PW6B95-D3(BJ)//ωB97X-D3(BJ) predicts that the exchange reaction RuH$_{2}$F$_{3}$(g) + AlH$_{3}$(g) → RuH$_{3}$F$_{2}$(g) + AlH$_{2}$F(g) (remark: not checked against measurements; a species has a lower, rearranged form; a species is a high-lying doublet, not what would really form) has a 298 K reaction enthalpy of -314.5 kJ/mol. r²SCAN-D4//ωB97X-D3(BJ) gives the gas-phase reaction Ta(CH$_{3}$O)Cl$_{4}$ + CH$_{3}$OH → Ta(CH$_{3}$O)$_{2}$Cl$_{3}$ + HCl (remark: the same calculation in ωB97M-V missed its lab check on transition metals' reaction enthalpies) a 298 K reaction enthalpy of -27.1 kJ/mol. CCSD(T)//ωB97X-D3(BJ) predicts that the homogeneous gas reaction IrH(CO)$_{4}$ + Cl → Ir(CO)$_{4}$ + HCl (abstraction by Cl) (remark: the same calculation in ωB97M-V missed its lab check on transition metals' reaction enthalpies; strong spin-orbit coupling is left out) has a 298 K reaction enthalpy of -115.8 kJ/mol. CCSD(T)//ωB97X-D3(BJ) predicts that the vapor-phase conversion of AlF$_{3}$ to Al((CH$_{3}$)$_{3}$CNH)F$_{2}$ by protonolysis with (CH$_{3}$)$_{3}$CNH$_{2}$ (byproduct HF) has a 298 K reaction enthalpy of 79.6 kJ/mol. CCSD(T)//PBE0-D3(BJ) predicts that the gas-phase reaction Zn(C2H5)2 → Zn(CH3CH) + C2H6 (remark: not checked against measurements) has a ΔH_298K of reaction of 269.4 kJ/mol. PBE0-D3(BJ)//ωB97X-D3(BJ) predicts that the gas-phase abstraction BCl3 + GeH3 → BCl2 + GeH3Cl has a 298 K reaction enthalpy of 85.3 kJ/mol. PW6B95-D3(BJ)//ωB97X-D3(BJ) gives the gas-phase abstraction Rh(EtCp)(CO)2 + F → Rh(cyclo[C(CH2CH2)CHCHCHCH])(CO)2 + HF (remark: the same calculation in ωB97M-V missed its lab check on transition metals' reaction enthalpies) a 298 K reaction enthalpy of -137.8 kJ/mol. r²SCAN-D4//ωB97X-D3(BJ) predicts that the gas-phase protolysis Al(CH3CH(CH3)O)(CH3)2 + CH3C(O)OH → Al(CH3CH(CH3)O)(CH3C(O)O)(CH3) + CH4 has a 298 K reaction enthalpy of -217.9 kJ/mol. r²SCAN-D4//ωB97X-D3(BJ) gives the gas-phase reaction SiClI$_{3}$ + HI → SiI$_{4}$ + HCl a 298 K reaction enthalpy of 14.8 kJ/mol. ωB97M-V//ωB97X-D3(BJ) gives the gas-phase protonolysis Al(CH$_{3}$CH(CH$_{3}$)O)(CH$_{3}$)$_{2}$ + CH$_{3}$OH → Al(CH$_{3}$CH(CH$_{3}$)O)(CH$_{3}$O)(CH$_{3}$) + CH$_{4}$ a 298 K reaction enthalpy of -137.1 kJ/mol, a Gibbs free energy change for the reaction at 100 °C and 1 bar of -121.8 kJ/mol, a Gibbs free energy change for the reaction at 200 °C and 1 bar of -117.5 kJ/mol, a Gibbs free energy change for the reaction at 300 °C and 1 bar of -113.1 kJ/mol and a Gibbs free energy change for the reaction at 400 °C and 1 bar of -108.6 kJ/mol. PBE0-D3(BJ)//ωB97X-D3(BJ) gives the gas-phase silylation Cu(dmap)2 + Si2H6 → Cu(SiH3)(dmap) + SiH3OCH(CH2N(CH3)2)(CH3) (dmap: 1-dimethylamino-2-propoxide) (remark: not checked against measurements) a 298 K reaction enthalpy of 23.0 kJ/mol. r²SCAN-D4//ωB97X-D3(BJ) gives the gas-phase abstraction Nb(CH3)3Cl2 + Cl → Nb(CH2)(CH3)2Cl2 + HCl (remark: the same calculation in ωB97M-V missed its lab check on transition metals' reaction enthalpies; a species has a lower, rearranged form) a 298 K reaction enthalpy of -42.3 kJ/mol. PW6B95-D3(BJ)//ωB97X-D3(BJ) gives the exchange reaction MoH(O)$_{2}$Cl(g) + SiH$_{4}$(g) → MoH$_{2}$(O)$_{2}$(g) + SiH$_{3}$Cl(g) (remark: not checked against measurements) a 298 K reaction enthalpy of 66.7 kJ/mol. CCSD(T)//ωB97X-D3(BJ) gives the exchange reaction TiHI$_{3}$(g) + SiH$_{4}$(g) → TiH$_{2}$I$_{2}$(g) + SiH$_{3}$I(g) (remark: not checked against measurements) a 298 K reaction enthalpy of 129.1 kJ/mol. CCSD(T)//ωB97X-D3(BJ) gives the gas-phase reaction SiBr$_{3}$Cl + HCl → SiBr$_{2}$Cl$_{2}$ + HBr a 298 K reaction enthalpy of -5.1 kJ/mol. PW6B95-D3(BJ)//ωB97X-D3(BJ) predicts that the gas-phase reaction Ru(dmpd)2 + C6H5OH → Ru(OC6H5)(dmpd) + Hdmpd (second reactant: a molecular model of a phenolic hydroxyl; surface modeled: an oxidised carbon mask, or a resist; Hdmpd: 2,4-dimethyl-1,3-pentadiene, dmpd: 2,4-dimethylpentadienyl) (remark: not checked against measurements) has a 298 K reaction enthalpy of 120.7 kJ/mol. ωB97M-V//ωB97X-D3(BJ) predicts that the gas-phase abstraction Ru(cymene)(chd) + OH → Ru(cyclo[CH2CHCHCHCHCH])(cymene) + H2O (chd: 1,3-cyclohexadiene, cymene: p-cymene) (remark: this method missed its lab check on transition metals' reaction enthalpies) has a 298 K reaction enthalpy of -134.5 kJ/mol, a Gibbs free energy change for the reaction at 100 °C and 1 bar of -142.3 kJ/mol, a Gibbs free energy change for the reaction at 200 °C and 1 bar of -144.2 kJ/mol, a Gibbs free energy change for the reaction at 300 °C and 1 bar of -146.2 kJ/mol and a Gibbs free energy change for the reaction at 400 °C and 1 bar of -148.2 kJ/mol. PBE0-D3(BJ)//ωB97X-D3(BJ) gives the gas-phase oxidative addition Ru(chd)(CO)2 + H2S → RuH(chd)(SH)(CO)2 (chd: 1,3-cyclohexadiene) (remark: the same calculation in ωB97M-V missed its lab check on transition metals' reaction enthalpies; a species has a lower, rearranged form; the path may end in a higher isomer of the product) a 298 K reaction enthalpy of -73.0 kJ/mol. PBE0-D3(BJ)//ωB97X-D3(BJ) gives the exchange reaction AlH(CH$_{3}$)$_{2}$(g) + TiCl$_{4}$(g) → AlH(CH$_{3}$)Cl(g) + Ti(CH$_{3}$)Cl$_{3}$(g) (remark: not checked against measurements) a 298 K reaction enthalpy of -11.8 kJ/mol. r²SCAN-D4//ωB97X-D3(BJ) gives the gas-phase insertion RhH(CO)4 + SiCl2 → Rh(SiHCl2)(CO)4 (remark: the same calculation in ωB97M-V missed its lab check on transition metals' reaction enthalpies) a 298 K reaction enthalpy of -203.8 kJ/mol. CCSD(T)//ωB97X-D3(BJ) predicts that the gas-phase reaction SiCl(CH$_{3}$)$_{3}$ + CH$_{3}$CH$_{2}$OH → Si(CH$_{3}$)$_{3}$(OCH$_{2}$CH$_{3}$) + HCl has a 298 K reaction enthalpy of 1.1 kJ/mol. PBE0-D3(BJ)//ωB97X-D3(BJ) predicts that the gas-phase reaction MoO2(acac)2 + cyclo[NHSiH2NHSiH2] → MoO2(NHSiH2NHSiH2OC(CH3)(CHC(O)(CH3)))(acac) (second reactant: a molecular model of a silazane ring of two Si; surface modeled: silicon nitride; acac: acetylacetonate) (remark: not checked against measurements; a structure keeps a stray imaginary mode) has a 298 K reaction enthalpy of -73.5 kJ/mol. r²SCAN-D4//ωB97X-D3(BJ) predicts that the gas-phase protolysis MoH2(EtCp)2 + HCl → MoH(EtCp)2Cl + H2 (remark: the same calculation in ωB97M-V missed its lab check on transition metals' reaction enthalpies) has a 298 K reaction enthalpy of -59.5 kJ/mol. PBE0-D3(BJ)//ωB97X-D3(BJ) predicts that the gas-phase protolysis Rh(MeCp)(chd) + HI → Rh(chd)I + MeCpH (MeCpH: 1-methylcyclopentadiene, chd: 1,3-cyclohexadiene) (remark: the same calculation in ωB97M-V missed its lab check on transition metals' reaction enthalpies) has a 298 K reaction enthalpy of 53.3 kJ/mol.